Calculations on SnAg3F7 (space group R3m) with BEEF-vdW yield a median energy of optical transitions of 8.842 eV.

Calculations on lutetium(III) oxide (space group Cmcm) (-3% biaxial strain in the (010) plane) with r2SCAN yield a median energy of optical transitions of 9.696 eV, an E_strained − E_unstrained of 26.88 meV/atom and an average in-plane stress (tensile positive) of -11.13 GPa.

Calculations on Cd2PtPd2O8 (space group C2/m) (on the lattice of Pd2PtZn2O8) with PBEsol yield a median energy of optical transitions of 4.052 eV.

With HSE06+BSE, we obtain for C3H3BrO2 (space group Cmc21) (at 1 GPa) a median energy of optical transitions of 7.769 eV.

With r2SCAN, we obtain for rock-salt SnTe (space group Fm-3m) (+0.5% uniaxial strain along [111]) a median energy of optical transitions of 1.440 eV, an E_strained − E_unstrained of 0.118 meV/atom and a σ (uniaxial, tension positive) of 0.244 GPa.

With r2SCAN, we obtain for AgCuIn2S4 (space group I-42m) a median energy of optical transitions of 4.563 eV.

Calculations on Pb3MgSe2Te2 (space group Cmm2) with TASK yield a median energy of optical transitions of 3.756 eV.

Calculations on sulfuric anhydride (space group P21/c) (+1% biaxial strain in the (001) plane) with r2SCAN+D3(BJ) yield a median energy of optical transitions of 11.59 eV, an E_strained − E_unstrained of 0.000 meV/atom and an average in-plane stress (tensile positive) of 0.527 GPa.

Calculations on ordered Mg0.8Hg0.2O (space group I4/m) with PBEsol yield a median energy of optical transitions of 7.074 eV.

Calculations on GeHfO3 (space group Pm-3m) with AM05 yield a median energy of optical transitions of 4.528 eV.

With PBEsol, we obtain for ordered AuTe0.25Se0.25S1.5 (space group P1) (on the lattice of Ag4TeSeS6) a median energy of optical transitions of 2.472 eV.

Calculations on Zn2PbSrO2S2 (space group P3m1) with HSE06+BSE yield a median energy of optical transitions of 5.662 eV.

Calculations on Nb2Mg3O8 (space group C2/m) (-1% uniaxial strain along [100]) with PBEsol yield a median energy of optical transitions of 8.095 eV, an E_strained − E_unstrained of 0.573 meV/atom and a σ (uniaxial, tension positive) of -1.429 GPa.

Calculations on ordered In0.8Al0.2P0.8Sb0.2 (space group Imm2) (+3% biaxial strain in the (001) plane, other dimensions held) with r2SCAN yield a median energy of optical transitions of 3.995 eV, an E_strained − E_unstrained of 20.31 meV/atom and an average in-plane stress (tensile positive) of 3.896 GPa.

With PBEsol, we obtain for NaBrF2 (space group R-3m) (-3.6% biaxial strain in the (0001) plane, other dimensions held) a median energy of optical transitions of 7.868 eV, an E_strained − E_unstrained of 10.42 meV/atom and an average in-plane stress (tensile positive) of -2.337 GPa.

With mBJ, we obtain for Nb3KRb2O9 (space group P3m1) a median energy of optical transitions of 7.536 eV.